Computed values

compound & space group & system & method & remark & result \\
\hline
Pca2₁ Hf$_{0.25}$Zr$_{0.75}$O$_2$ with 12.5% Y on cation sites, compensated by vacancies on 3.12% of O sites & - & zero external stress, one Zr$_{21}$Hf$_7$Y$_4$O$_{62}$ SQS supercell, one domain, index 1 for the long axis and 3 for the polar axis, pointing along P relative to fluorite & LDA & not checked against measurements; a more distorted form of the stress-free polar phase is lower & piezoelectric constant e33 -0.80 C/m²; piezoelectric constant e31 0.86 C/m²; piezoelectric constant e32 -0.89 C/m²; piezoelectric constant e15 0.32 C/m²; piezoelectric constant e24 0.95 C/m² \\
gas-phase electron-impact dissociative ionization e + CHF$_2$I → CHFI⁺ + F + 2e & - & - & B2GP-PLYP-D3(BJ)//ωB97X-D3(BJ) & this method's mean absolute error is over its lab check's limit & thermochemical threshold energy at 0 K 12.93 eV \\
aqueous conversion of [Ni(H3SiO4)2(H2O)4] (octahedral, triplet, ligand bound by 1 O and 1 OH, protonated at O ×5 and coordinated O) to [Ni(H3SiO4)2(H2O)3] (square pyramidal, triplet, ligand bound by 2 O, protonated at O ×6) & - & balanced by liquid water; ligand, in any protonation state: silicate & LC-ωPBE-D3(BJ)/SMD//B3LYP-D4 with no outer waters & not checked against measurements & standard Gibbs energy change at 25 °C 9.7 kJ/mol \\
wurtzite gallium nitride & P6$_3$mc & vacancy–germanium defect pair ($\mathrm{Vac_{Ga}}$–$\mathrm{Ge_{Ga}}$), charge +1, spin 3/2, about C1 symmetry, nucleus: Ge with 4 N at 1.81 to 1.90 Å, part of the defect, 5.13 Å from the atom with the most spin & r²SCAN on HSE06 geometries & the ground state is unsure; the isotropic part lacks core polarization & isotropic ⁷³Ge hyperfine coupling a 1.37 MHz; axial ⁷³Ge hyperfine coupling b (A∥ = a + 2b) -0.01 MHz \\
am-InGaZnO$_4$ & - & O atom (bonded to 2 In and 1 Zn; 3.20 Å from the defect) at an O vacancy (charge +2; the missing O was bonded to 2 In, 1 Ga and 1 Zn; nearest metals Zn at 2.5 Å, In at 2.5 Å, Ga at 2.7 Å, In at 2.8 Å and Zn at 3.1 Å) & HSE06 on r²SCAN geometries & such values missed their lab check; a learned potential made the glass & quadrupole coupling C_Q of ¹⁷O 5.70 MHz \\
β-Ga2O3 & C2/m & interstitial Ga, net spin 0 μB at charge +3 and 1 μB at charge +2 & HISS & one charge is never the lowest (negative U); the host also self-traps holes; such barriers missed their lab check, and real ones can be far lower & classical capture barrier from the configuration-coordinate curves (hole capture at charge +2) 1.28 eV \\
fcc Cu(111) / D022 Al3Nb(112) junction & - & sequence from the lowest layer up, 15:3 near-coincidence of surface cells, strains within 2.1%, 11° rotation between one crystal's close-packed rows and the next's & r2SCAN & an idealized interface & interlayer spacing (between the lower Cu and the upper Al3Nb) 2.20 Å; shortest Cu-Al distance (between the lower Cu and the upper Al3Nb) 2.37 Å; shortest Cu-Nb distance (between the lower Cu and the upper Al3Nb) 2.50 Å \\
H-elimination step SiH$_3$N(C(CH$_3$)(NCH$_3$))(CH$_3$)(ad) → SiH$_2$N(C(CH$_3$)(NCH$_3$))(CH$_3$)(ad) + H(ad) on the Co/Si termination of CoSi(100) & - & - & RPBE//rev-vdW-DF2 & not checked against measurements & reaction energy (each species adsorbed separately) -0.19 eV \\
elementary step SiBr$_2$Cl$_2$* → SiBr$_2$Cl* + Cl* on the Si-terminated (210) surface of TiSi (cell with b < c < a) & - & - & optB88-vdW//rev-vdW-DF2 & the same calculation in rev-vdW-DF2 missed its lab check; only an estimate, as no saddle converged & activation barrier from the adsorbed reactant 0.31 eV; energy of the transition state relative to the gas-phase reactant -0.50 eV \\
Si$_4$O$_5$N$_2$ in non-crystalline form & - & one CH4 molecule, deepest energy well in a single cell, centered 3.21 Å from the closest atom of the undisturbed matrix, with a closest contact of 2.49 Å between H and O & r²SCAN+rVV10 & not checked against measurements; a learned potential made the glass & solution energy (from the free gas, negative if bound) -0.31 eV; zero-point correction to the solution energy 0.05 eV \\
amorphous 3:1:2 indium-gallium-zinc oxide & - & O atom (neighbours In at 2.06 Å (which has 5 O), In at 2.08 Å (6 O), In at 2.10 Å (6 O)), quenched sample #4, defects: none, rearranged to lower energy, broadening: 1 eV, energy calibration: measured ZnO peak & r²SCAN with a full core hole & such values missed their lab check; a learned potential made the glass & onset of the O K-edge absorption (where the cross-section reaches 0.25 Mb) 531.09 eV; centroid of the O K-edge absorption (over 528 to 548 eV) 538.35 eV; peak energy of the O K-edge absorption (1st of 2 peaks) 533.3 eV; peak energy of the O K-edge absorption (2nd of 2 peaks) 537.3 eV \\
amorphous Si$_{40}$C$_{44}$H$_{60}$ (SiC:H, [H] = 42 at.%) & - & reaction Si-H + HF → Si-F + H2 of one molecule with one Si-H bond, at one 1.51 Å bond picked as typical, with the attacked Si bonded to 1 H and 3 C, and the leaving H to 1 Si, at the transition state & r²SCAN+rVV10 & the glass is a bond-switching model & imaginary wavenumber with the rest of the glass held still 591 cm-1; distance from the attacked Si to the leaving H 1.82 Å; distance from the attacked Si to the molecule's F 2.31 Å; distance from the molecule's F to the transferred H 1.21 Å; distance from the leaving H to the transferred H 0.93 Å \\
an isolated pair of neutral C and Cr atoms & - & lowest electronic state found, head-on collision, by centre-of-mass energy & scalar-relativistic PBE0 & not checked against measurements & distance of closest approach (at 1000 eV) 0.3305 Å; distance of closest approach (at 3000 eV) 0.2032 Å \\
amorphous In-Zn-O with In:Zn = 5:1 & - & In atom (bonded to 6 O at 2.07 to 2.58 Å), pristine structure from quench run 2 & r2SCAN & such values missed their lab check, which had only other elements; a learned potential made the glass & quadrupole coupling C_Q of ¹¹⁵In 290 MHz; field-gradient asymmetry η 0.61 \\
free pair of neutral yttrium and platinum atoms & - & lowest potential curve found, separated-atom asymptote set to zero & scalar-relativistic r²SCAN & not checked against measurements; lacks spin-orbit coupling, which matters here & interaction energy (1.8 Å apart) -0.851 eV; interaction energy (2 Å apart) -4.465 eV \\
diamond cubic silicon & Fd$\bar{3}$m & vacancy–gallium defect pair ($\mathrm{Vac_{Si}}$–$\mathrm{Ga_{Si}}$), total spin moment of 1 μB in the 0 charge state and 2 μB in the -1 charge state & HSE06 + one-dimensional multiphonon theory & the spin is unsure; such values missed their lab check badly, and real capture can be far faster & direct multiphonon capture cross-section at 300 K (electron capture at charge 0) 3.6e-16 cm²; direct multiphonon capture cross-section at 150 K (electron capture at charge 0) 7.8e-17 cm²; direct multiphonon capture cross-section at 450 K (electron capture at charge 0) 5.7e-16 cm²; direct multiphonon capture coefficient at 300 K (electron capture at charge 0) 7.4e-09 cm³/s; activation energy of the capture cross-section near 300 K (electron capture at charge 0) 0.04 eV \\